Calculated properties

We ran r2SCAN with the RPA's correction on a neutral palladium vacancy in WPd$_{2}$ in Immm, No. 71 and found that its Pd vacancy formation energy with RPA correction is 2.82 eV.

When a neutral Pd vacancy in BaPd3Cu2 in P6/mmm is calculated with r2SCAN with the RPA's correction, the Pd vacancy formation energy with RPA correction is 1.70 eV.